Computed values

[r2SCAN] CaIn₂Sn (space group #123): density = 6.19 g/cm³, energy above competing phases = 39 meV/atom, cohesive energy = 2.94 eV/atom, states at Fermi level = 0.44 per eV per atom